Calculations on a Ni substitutional on Cu (NiCu) (7-fold site) in BiCuSr in R3m, #160 (substituted fraction x = 1/8) with HSE06 yield an electronic density of states near the Fermi level (within about 0.4 eV) of 0.134 states/eV per atom. Calculations on a Pb substitutional on In (PbIn) (5-fold site) in In2PdIrBa in Cmme, #67 (substituted fraction x = 1/12) with r2SCAN yield an electronic density of states near the Fermi level (within about 0.4 eV) of 0.533 states/eV per atom. With HSE06, we obtain for BiSrBaF2 in I4mm, #107 an electronic density of states near the Fermi level (within about 0.4 eV) of 0.143 states/eV per atom. Calculations on a neutral Cu-on-Zr antisite in Zr4CuGa in I422 (24-atom cell) with HSE06 yield an electronic density of states near the Fermi level (within about 0.4 eV) of 0.715 states/eV per atom. Calculations on neutral antisite Sc on the P sublattice (ScP) (site 2 of 2) in ZrSc5P6 in C2/m, #12 (cell size N_atoms = 36) with PBEsol yield an electronic density of states near the Fermi level (within about 0.4 eV) of 0.353 states/eV per atom. Calculations on a neutral vacant Sr site (VSr) (site 1 of 2) in Fe2TiSr3O9 in P-3m1, #164 (cell size N_atoms = 45) with r2SCAN yield an electronic density of states near the Fermi level (within about 0.4 eV) of 0.192 states/eV per atom, a total spin moment per cell of 22.02 μB and a maximum atom-resolved spin moment of 3.090 μB. With r2SCAN, we obtain for a neutral S-on-Sn antisite in SrSnS2F in P4/nmm (40-atom cell) an electronic density of states near the Fermi level (within about 0.4 eV) of 0.210 states/eV per atom. Calculations on a Cd substitutional on Sn (CdSn) (next to 3 Au and 1 Sb) in Sn2Au2Sb in Cmc2_1, #36 (substituted fraction x = 1/12) with r²SCAN+rVV10 yield an electronic density of states near the Fermi level (within about 0.4 eV) of 0.363 states/eV per atom.